Ga3AlNAs3 (P3m1) was studied in optB88-vdW, where its E_form equals -0.24 eV/atom.
Within BEEF-vdW, SrCuSi (P63/mmc) is found to have an E_form of -0.34 eV/atom.
In4AuSb4As (Imm2) was studied in DFT (r2SCAN), where its E_form equals -0.12 eV/atom.
Sc4S (R-3m) was studied in optB88-vdW, where its E_form equals -0.80 eV/atom.
AgCa2Br5 (C2/c) was studied in r²SCAN+rVV10+SOC (remark: doubtful: it includes the strain energy of another functional's geometry), where its E_form equals -1.99 eV/atom.
In2Se (P-3m1) was studied in MACE-MPA-0 (machine-learned potential), where its E_form equals -0.32 eV/atom.
Within PET-OMat-S (machine-learned potential), ordered Ba0.5Sr0.5MgSi0.5Ge0.5 (Imm2) is found to have an E_form of -0.45 eV/atom.
Within r²SCAN+D3(BJ)-ATM, Fr2Na3Cl5 (C2/m) (remark: doubtful: it includes the strain energy of another functional's geometry) is found to have an E_form of -2.14 eV/atom.